DFT results

r²SCAN with HSE06 band edges gives a-HfSiO₄ with a Ta₃Ir metal gate (remark: a learned potential made the glass; doubtful) a hole barrier of 4.589 eV.

r²SCAN with HSE06 band edges predicts that crystalline NbTiC2 on amorphous HfSiO4 with 4.5 O/nm² between them (remark: a learned potential made the glass; doubtful) has a hole barrier of 4.548 eV.

r²SCAN with hybrid band edges predicts that a film of a-Ga₀.₉Si₀.₁O₁.₁₃N₀.₂₈ on GaN (remark: a learned potential made the glass) has a hole barrier of 0.393 eV.

r²SCAN with HSE06 band edges gives a-Al₂O₃ with a largely disordered Au₃Lu metal gate, with 4.5 O/nm² at the interface (remark: a learned potential made the glass; doubtful) a hole barrier of 3.648 eV.

r²SCAN+rVV10 with HSE06 band edges gives 1L-BiOI on a Tl(0001) electrode (remark: this method failed a lab check: a barrier's change between two contacts, against spectra) a hole barrier of 2.619 eV.

r²SCAN with HSE06 band edges gives a-Al₂O₃ with a crystalline MoYC₂ metal gate, with 4.5 O/nm² at the interface (remark: a learned potential made the glass; doubtful) a hole barrier of 4.458 eV.

r²SCAN+rVV10 with HSE06 band edges gives P-3m1 ZrTe2(0001) on Pnma PbCl2(101) (remark: this method failed a lab check: a barrier's change between two metals on one substrate) a hole barrier of 2.57 eV.

r²SCAN with HSE06 band edges predicts that a-ZrO₂ with a Ti₃Ir metal gate (remark: a learned potential made the glass; doubtful) has a hole barrier of 4.202 eV.

r²SCAN with hybrid band edges predicts that amorphous P0.7Al0.3O2.2 on GaN (remark: a learned potential made the glass) has a hole barrier of 1.409 eV.

r²SCAN with HSE06 band edges predicts that a-Al₂O₃ with a crystalline OsTa metal gate (remark: a learned potential made the glass; doubtful) has a hole barrier of 3.974 eV.

r²SCAN with HSE06 band edges predicts that a-ZrO₂ with a crystalline MoNbC₂ metal gate, with 2 O/nm² at the interface (remark: a learned potential made the glass; doubtful) has a hole barrier of 4.041 eV.

r²SCAN with HSE06 band edges predicts that a-Al₂O₃ with a Cr₃Zr metal gate (remark: a learned potential made the glass; doubtful) has a hole barrier of 4.647 eV.

r²SCAN with HSE06 band edges gives a-HfO₂ with a crystalline Zr₃AlN₄ metal gate, with 7 O/nm² at the interface (remark: a learned potential made the glass; doubtful) a hole barrier of 3.542 eV.

r²SCAN with HSE06 band edges gives crystalline NbTa on amorphous Al2O3 (remark: a learned potential made the glass; doubtful) a hole barrier of 4.307 eV.

r²SCAN+rVV10 with HSE06 band edges predicts that 1L-BiOI on a Sc(0001) electrode (remark: this method failed a lab check: a barrier's change between two contacts, against spectra) has a hole barrier of 2.801 eV.

r²SCAN with hybrid band edges predicts that a film of a-Al₀.₅Hf₀.₅O₁.₅N₀.₁₇ on 4H-SiC (remark: a learned potential made the glass) has a hole barrier of 1.64 eV.

r²SCAN with hybrid band edges predicts that a film of a-Al₀.₉Hf₀.₁O₁.₃₃N₀.₁₅ on GaN (remark: a learned potential made the glass) has a hole barrier of 1.112 eV.

r²SCAN with hybrid band edges predicts that a film of a-Al₀.₇Mg₀.₃O₁.₃₅ on 4H-SiC (remark: a learned potential made the glass) has a hole barrier of 2.654 eV.

r²SCAN with HSE06 band edges gives Ca3Ta on amorphous Al2O3 (remark: a learned potential made the glass; doubtful) a hole barrier of 5.055 eV.

r²SCAN with HSE06 band edges predicts that crystalline HfMoN2 on amorphous ZrO2 with 2 O/nm² between them (remark: a learned potential made the glass; doubtful) has a hole barrier of 3.951 eV.

r²SCAN+rVV10 with HSE06 band edges gives monolayer BiOBr on VSe2 (remark: this method failed a lab check: a barrier's change between two contacts, against spectra) a hole barrier of 2.776 eV.

r²SCAN with hybrid band edges predicts that a film of a-BaTiO₃ on 4H-SiC (remark: a learned potential made the glass) has a hole barrier of 2.357 eV.

r²SCAN+rVV10 with HSE06 band edges predicts that 1L-PbI₂ on a TiTe₂ electrode (remark: this method failed a lab check: a barrier's change between two contacts, against spectra) has a hole barrier of 1.807 eV.

r²SCAN with HSE06 band edges gives a-ZrO₂ with a crystalline MoTa metal gate, with 2 O/nm² at the interface (remark: a learned potential made the glass; doubtful) a hole barrier of 3.97 eV.